{"formula": "bare iridium (111) substrate", "case": "band of the wag of CH2 bonded to C and Ir (mixed with the rock of CH3 bonded to C; one mode per cell) at the reacting site before the step ZnEt* → Zn* + Et* (earlier: ZnEt2 dissociates at its bond to Et), 1.0 nm² surface cell", "xc": "r²SCAN+rVV10", "remark": "not checked against measurements; noisy force constants", "infrared intensity (per cell, field normal to the surface) [km/mol]": 8.0}
{"formula": "gas-phase protonolysis of the Rh–Cp bond in CpRh(CO)2 by CH3CH2OH, giving Rh(CH3CH2O)(CO)2 + CpH", "xc": "PBE0-D3(BJ)//ωB97X-D3(BJ)", "remark": "the same calculation in ωB97M-V missed its lab check on activation energies; the saddle lies below the separated products", "activation enthalpy at 298 K (from separated reactants, singlet path) [kJ/mol]": 92.5}
{"formula": "Si dangling bond with two Si back bonds and one O back bond near the Si(001)/HfO2 interface after S addition", "case": "d = 0.5 Å into Si, interface 1: upper Si(001)/HfO2", "xc": "DFT (r2SCAN)", "remark": "one site in one model; one charge is only metastable; a lower structure may be missing; the passivant also bonds to other atoms; the same calculation in HSE06 missed its lab check", "transition level above valence band of Si (0/-1) [eV]": -0.02}
{"formula": "adsorbate-free Pt(111) surface", "case": "ordered monolayer of the phosphonic acid C11H23O3P (R-PO(OH)2 → RPO3H* + ½ H2, R = undec-10-enyl), 3.75 × 10¹⁴ molecules/cm², 1 per cell", "xc": "r²SCAN+rVV10 on rev-vdW-DF2 geometries", "remark": "this kind of calculation missed its lab check; such changes were mostly too negative", "change in work function on coating [eV]": -1.57}
{"formula": "bare Pd(111) slab", "case": "reacted GaEt3 (split into C2H5Ga (on Pd) and 2 × C2H5 (on Pd)), θ = 0.95 nm⁻²", "xc": "r²SCAN on r²SCAN+rVV10 geometries", "remark": "other products may be lower", "work function with the adsorbate [eV]": 4.25}
{"formula": "a-InGaZnO (In:Ga:Zn = 1:1:2)", "case": "Ga atom (bonded to 5 O; to 4 O without the defect; 3.44 Å from the defect) at an O vacancy (charge +2; the missing O was bonded to 4 Zn; nearest metals Zn at 1.9 Å, Zn at 2.2 Å, Zn at 2.4 Å, Zn at 2.7 Å and Zn at 2.9 Å)", "xc": "LAK on r²SCAN geometries", "remark": "such values missed their lab check; a learned potential made the glass", "quadrupole coupling C_Q of ⁷¹Ga [MHz]": -15.9}
{"formula": "antiparallel-stacked SnS2 bilayer (interlayer sliding, AbC AcB → AbC BaC)", "case": "at 1 GPa vertical pressure, sites listed from the bottom up, capitals for anions", "xc": "optB86b-vdW", "remark": "not checked against measurements", "peak interlayer shear stress [MPa]": 591}
{"formula": "CH2OH on C6H6-precovered Mo(321) (1.2 C6H6/nm²)", "case": "supercell area of 1.67 nm²", "xc": "rev-vdW-DF2", "shortest bond from adsorbate C to surface Mo [Å]": 2.28, "shortest bond from adsorbate O to surface Mo [Å]": 2.25, "longest C-H bond length within the adsorbate [Å]": 1.12, "C-O bond length within the adsorbate [Å]": 1.47, "O-H bond length within the adsorbate [Å]": 1.00}
{"formula": "hydroxylated monoclinic HfO2(001), with 7.6 bridging OH per nm², then modified (OH replaced by Br: 5.7 per nm²)", "case": "recoil ejection of HfBr from the surface, outward-normal kick to the whole HfBr group incl. shared ligands, 4 Hf-O, 1 Hf-Br and 1 Br-Hf bonds to the surface, Hf 2.67 Å below the highest atom, 1.06 nm² cell, 0 K, one trajectory, 15.82 eV recoil", "xc": "r²SCAN molecular dynamics", "remark": "may be off, as the trajectory didn't conserve energy well", "gain in potential energy (at 167.8 fs) [eV]": 10.42, "gain in potential energy (at 214.3 fs) [eV]": 10.02, "gain in potential energy (at 274.3 fs) [eV]": 9.96, "gain in potential energy (at 332.8 fs) [eV]": 10.01, "gain in potential energy (at 424.3 fs) [eV]": 9.75, "gain in potential energy (at 487.3 fs) [eV]": 10.62}
{"formula": "reaction AlH(CH3)2* → AlH(CH3)* + CH3* on Al-terminated γ-TiAl(110) precovered with 3.7 CH3CH(CH3)O per nm²", "case": "supercell area of 1.37 nm²", "xc": "r²SCAN+rVV10//rev-vdW-DF2", "remark": "the same calculation in rev-vdW-DF2 missed its lab check on clean surfaces' barriers; the layer rearranges into a higher form than its reference, and a lower one may exist; the search may have missed a lower arrangement of the layer; the barrier may be far too high, as the top wasn't joined to the reactant; any barrier to entering the layer is left out; no saddle, as the path falls straight to the products; the slab's lower magnetic state isn't used; further bonds break past the saddle", "energy of the proposed path's top relative to the gas-phase reactant [eV]": -0.79}
{"formula": "phosphosilicate glass with one P to eight Si (modelled as Si32P4O74)", "case": "reaction P=O + H2 → P(H)-OH of one molecule with one P=O bond, mean over 3 typical bonds", "xc": "rev-vdW-DF2 on r²SCAN+rVV10 geometries", "remark": "barely checked against measurements; the glass is a bond-switching model; probably about 0.2 eV too low, to judge by coupled cluster on molecules", "transition-state energy (relative to the free gas and the empty glass) [eV]": 2.15, "activation barrier (from the molecule's lowest state beside the bond) [eV]": 2.26}
{"formula": "o-Hf0.5Zr0.5O2 (Pca2₁, polar)", "case": "(101) epitaxial film, biaxial strain of +3%, alloy modelled by one Hf16Zr16O64 SQS, spatially uniform switching by oxygen transit through the metal planes, via Pbcm", "xc": "DFT (LDA)", "remark": "not checked against measurements", "switching barrier [meV per formula unit]": 195.2, "spontaneous polarization (half the charge switched along c) [μC/cm²]": 72.1}
{"formula": "HfZrO4", "sg": "Pc", "case": "H(i)-Al(Zr) associate, polar orthorhombic phase, Hf and Zr in alternate (001) planes, charge -1, spin 1/2, about C1 symmetry, nucleus: Zr with 7 O at 2.06 to 2.28 Å, 3.47 Å from the atom with the most spin", "xc": "DD-PBE0 on HSE06 geometries", "remark": "hardly checked against measurements for such a metal; this charge is never the stable one; the orbital term is left out, and may be large; the isotropic part lacks core polarization", "axial ⁹¹Zr hyperfine coupling b (A∥ = a + 2b) [MHz]": -1.99}
{"formula": "gaseous TiCl2(NEtMe)", "case": "name: dichloro(ethylmethylamido)titanium", "xc": "binary-encounter-Bethe (BEB) theory on G0W0 levels//ωB97X-D3(BJ)", "remark": "not checked against measurements", "peak total electron-impact ionization cross section [Å²]": 21.7, "electron energy at the peak of the ionization cross section [eV]": 72}
{"formula": "a-InGaZnO (In:Ga:Zn = 1:3:6)", "case": "Ga atom (bonded to 4 O; 3.98 Å from the defect) at an O vacancy holding one H (charge +1; as H on metal; the missing O was bonded to 1 Ga and 3 Zn; nearest metals Zn at 1.6 Å, Ga at 2.3 Å, Zn at 2.5 Å, Ga at 3.0 Å and Zn at 3.2 Å)", "xc": "DFT (r2SCAN)", "remark": "such values missed their lab check; a learned potential made the glass", "quadrupole coupling C_Q of ⁷¹Ga [MHz]": -12.2, "field-gradient asymmetry η": 0.49}
{"formula": "a shorted capacitor of polar (Pca21) Hf0.5Zr0.5O2 (001) between Ta-ended TaN(111) electrodes", "case": "8 cation planes thick, ordered alloy, rock-salt TaN strained to fit the film, abrupt single-domain model, polarization counted from cubic fluorite, with 1/2 O removed and 1/2 F added for each outermost cation at its top interface, polarized toward the top interface", "xc": "PBEsol on r²SCAN+rVV10 geometries", "remark": "not checked against measurements; an electrode reconstructed; an electrode reconstructed in the reference capacitor; includes any change in the interface's reconstruction", "energy change from the stoichiometric interface (relative to O2 and F2 at 0 K, uncorrected) [eV per O replaced]": 0.32}